First-principles data

At the HSE06 level, Fe_i–Zn_Si in c-silicon (charge 0, spin 2, about Cs symmetry, nucleus: Si with 4 Si at 2.36 to 2.41 Å and 1 Fe at 2.75 Å, 2.75 Å from the atom with the most spin) (remark: the isotropic part lacks core polarization) shows an isotropic HFCC of ²⁹Si of -7.09 MHz and a ²⁹Si anisotropic HFCC A_aniso (A∥ = A_iso + 2A_aniso) of -1.05 MHz.
At the HSE06 level, a vacancy of Si in 4H-SiC [P63mc] (4H polytype, charge -3, spin 1/2, on the quasi-cubic site of Si, about Cs symmetry, nucleus: Si with 4 C at 1.84 to 1.90 Å, 1.84 Å from the atom with the most spin) (remark: the isotropic part lacks core polarization) shows an isotropic HFCC of ²⁹Si of 31.2 MHz and a ²⁹Si anisotropic HFCC A_aniso (A∥ = A_iso + 2A_aniso) of 0.99 MHz.